Computed values

compound	symmetry	system	functional	result	experiment
BC3N	R3m	-	r2SCAN meta-GGA	formation energy from the elements -0.35 eV atom⁻¹	-
Al2O3(1 0 0) slab	P4/m	-	r2SCAN meta-GGA	E_surf 1.26 J m⁻²	Al2O3 (phase not stated): mean surface energy = 0.905 J/m² (face)
Sr2IrSiSe6	P2_1	-	r2SCAN meta-GGA	mean atomic volume 26.9 Å^3/atom	-
Hf2TiN4	P21/c	-	r2SCAN meta-GGA	formation energy from the elements -1.78 eV atom⁻¹	-
LiLa3HfTiO9(2 0 -1) slab	P-1	-	r2SCAN meta-GGA	E_surf 1.23 J m⁻²	-
NbWS5	Pm	-	r2SCAN+rVV10	mean atomic volume 20.1 Å^3/atom	-
GaRuO4	P-42_1m	-	r2SCAN meta-GGA	net magnetic moment μ 0.00 μ_B/atom	-
Na3NbO4	I-43m	element: Li	the filling of voids (a learned potential's choice of filling)	number of Li atoms inserted per formula unit 3	-
LaScSiO5	P-1	-	r2SCAN meta-GGA	net magnetic moment μ 0.00 μ_B/atom	-
Pd3Se(1 1 1) slab	Cmcm	-	r2SCAN meta-GGA	E_surf 0.87 J m⁻²	-
V4Si	Pmn21	-	r2SCAN meta-GGA	formation energy from the elements -0.37 eV atom⁻¹	-
CdOI2	P2_1/c	-	r2SCAN+rVV10	formation energy from the elements -0.64 eV atom⁻¹	-
Sc2Ge2NF13	P-1	start: HSE06	GW (G₀W₀@HSE06)	calculated band-gap energy 5.44 eV	-
Co3B2	P4/mbm	-	r2SCAN meta-GGA	mean atomic volume 8.3 Å^3/atom	-
Ca2LuY2Co5C5	P4_2/mmc	-	r2SCAN meta-GGA	mean atomic volume 15.4 Å^3/atom	-
Ca3La2MgTa2O12	P1	-	r2SCAN meta-GGA	calculated band-gap energy 4.54 eV	-